Computed values

trigonal lanthanum chromium aluminum germanide La₃CrAl₃Ge₂ [P31m, #157], neutral germanium-site vacancy, 27-atom cell, from the pure elements; HSE06 hybrid DFT (remark: doubtful: it includes the strain energy of another functional's geometry); formation enthalpy: 2.3 eV
tetragonal Ca₂Ba₂As₂O [I4/mmm, #139], neutral calcium-site vacancy, 35-atom cell, from the pure elements; HSE06 hybrid DFT (remark: doubtful: it includes the strain energy of another functional's geometry); formation enthalpy: 4.8 eV
Hg3Zn5S4Te4 [Pm], neutral Hg vacancy (next to 4 S), 32-atom cell, from the pure elements; MS-PBEl (remark: doubtful: it includes the strain energy of another functional's geometry); formation enthalpy: 1.4 eV
rhombohedral calcium tantalum oxide Ca₃TaO₆ [R-3, #148], neutral tantalum-site vacancy (site 2 of 2), 40-atom cell, from the pure elements; r2SCAN meta-GGA; formation enthalpy: 12.1 eV
tetragonal Sc-Zr-Ru-Ag compound ScZrRuAg [P4mm, #99], neutral ruthenium-site vacancy, 32-atom cell, from the pure elements; DFT (PBEsol); formation enthalpy: 2.0 eV
FeCoSi [P-62m], neutral Fe-on-Co antisite, 27-atom cell, from the pure elements; MS-PBEl (remark: doubtful: it includes the strain energy of another functional's geometry); formation enthalpy: 0.2 eV
tetragonal ruthenium iridium silicide Ru₂IrSi₃ [P4/mmm, #123], neutral ruthenium-site vacancy, 24-atom cell, from the pure elements; DFT-LDA (remark: doubtful: it includes the strain energy of another functional's geometry); formation enthalpy: 1.7 eV
trigonal tantalum niobium tungsten carbide Ta₃NbW₂C₃ [P3m1, #156], neutral tungsten-site vacancy (site 1 of 2), 36-atom cell, from the pure elements; DFT (PBEsol); formation enthalpy: 3.0 eV
Au3CuSn4 [P-3m1], neutral Au vacancy (site 3 of 4), 48-atom cell, from the pure elements; r2SCAN meta-GGA; formation enthalpy: 0.8 eV
HfZrO4 [I41/a], neutral O vacancy, 24-atom cell, from the pure elements; DFT (PBEsol); formation enthalpy: 6.1 eV
monoclinic ordered W₀.₂₅Mo₀.₇₅Se₀.₅Te₁.₅ [Cm, #8], neutral selenium-site vacancy (site 1 of 2), 24-atom cell, from the pure elements; TM (remark: doubtful: it includes the strain energy of another functional's geometry); formation enthalpy: 3.6 eV
cubic scandium rhodium carbide ScRh₃C [Pm-3m, #221], neutral interstitial boron atom, 35-atom cell, from the pure elements; r2SCAN+D3(BJ)-ATM; formation enthalpy: 1.7 eV